- TiIrO4 (Cmmm), neutral O vacancy (next to 1 Ir and 2 Ti), 24-atom cell, from the pure elements: MACE-MPA-0 (machine-learned potential) energy of formation 3.21 eV
- Li2PdO2 (Immm), (010) surface, 5.7 Å film: PBEsol calculated min. direct gap 1.293 eV
- Ge11Si (P3m1): GFN1-xTB (tight binding) bulk modulus B 69 GPa
- (1 0 0) NiTiSi2 surface (Pmn21), 3.8 Å thick film: LDA work function Φ 4.70 eV